When an extra In atom in amorphous Ta2O5 (mean over cells' lowest sites) is calculated with r2SCAN+rVV10 on r2SCAN geometries (remark: not checked against measurements; a learned potential made the glass), the transition level above valence band (+3/+1) is 2.37 eV.

When an O atom (bonded to 3 In and 1 Ga; to 2 In and 1 Ga without the defect; 2.74 Å from the defect) at an O vacancy holding one H (charge -1; as H on metal; the missing O was bonded to 2 In and 1 Ga; nearest metals In at 1.4 Å, In at 1.9 Å, Ga at 2.2 Å, In at 3.4 Å and In at 3.4 Å) in amorphous In-Ga-O with In:Ga = 2:1 is calculated with HSE06 on r2SCAN geometries (remark: such values missed their lab check; a learned potential made the glass; metals trap two of the electrons, and in HSE06 such forms are almost never as stable as charge +1; the sign means little, as η is near 1), the quadrupole coupling C_Q of ¹⁷O is 2.87 MHz.

We ran LAK + Boltzmann transport with a constant relaxation time on AuGa₂ intermetallic (Fm3̄m) (r2SCAN structure) (remark: the same calculation in r2SCAN missed its lab check on Hall coefficients for a constant mean free path) and found that its ordinary weak-field Hall coefficient at 295 K (negative if electron-like) is 1.57 ×10⁻¹⁰ m³/C.

We ran r2SCAN on N on O's site near the interface of amorphous SiO2 on amorphous InGaZnO4 (model 2) (1.5 Å into the amorphous InGaZnO4 from interface 1) (remark: one site in one model; a metastable level in HSE06; the glass itself may hold the carrier; an unsure charge correction; the same calculation in HSE06 missed its lab check) and found that its transition level above valence band of amorphous InGaZnO4 (+3/+2) is 0.20 eV.

When V(N) in zinc blende BN (charge -1, atom: B with 3 N at 1.54 to 1.80 Å and 1 B at 2.01 Å, 1.5 Å from the defect) is calculated with PBEsol ΔSCF on r2SCAN geometries (remark: such values missed their lab check, which had only other elements), the core-level B 1s binding-energy shift (relative to the perfect crystal) is -1.81 eV.

When the isolated neutral Ti–Nb diatomic system (lowest electronic state found, relative to the separate atoms) is calculated with scalar-relativistic ωB97M-V (remark: not checked against measurements), the interaction energy (1.2 Å apart) is 38.88 eV, the interaction energy (1.3 Å apart) is 22.16 eV, the interaction energy (1.4 Å apart) is 11.71 eV, the interaction energy (1.5 Å apart) is 5.435 eV, the interaction energy (1.6 Å apart) is 1.764 eV and the interaction energy (1.8 Å apart) is -1.221 eV.

When a Ge dangling bond (backed by three Ge) near the interface of HfO2 on Ge(001) (0.4 Å into the Ge from interface 1, the upper (001) face of Ge against HfO2) is calculated with HSE06 (remark: one site in one model; this method failed its lab check on Si and SiC), the transition level above valence band of Ge (0/-1) is 0.08 eV, the transition level below conduction band of Ge (0/-1) is 0.59 eV, the transition level above valence band of amorphous HfO2 (0/-1) is 1.96 eV and the transition level below conduction band of amorphous HfO2 (0/-1) is 3.60 eV.

We ran PBEsol on HSE06 geometries on a Si dangling bond (backed by three Si) with added F (charge 0; at the interface; nearest its centre are F at 0.8 Å, Si at 0.8 Å and Si at 2.7 Å) in a stack of SiO₂/Si(001) interface (remark: atoms' shifts narrowly missed their lab check; one small model of the interface) and found that its initial-state Si 2p binding-energy shift caused by the defect (mean over 2 atoms 4.1 Å from the defect's centre) is 0.04 eV, its initial-state Si 2p binding-energy shift caused by the defect (one atom 4.2 Å from the defect's centre) is 0.01 eV and its initial-state Si 2p binding-energy shift caused by the defect (one atom 4.3 Å from the defect's centre) is 0.00 eV.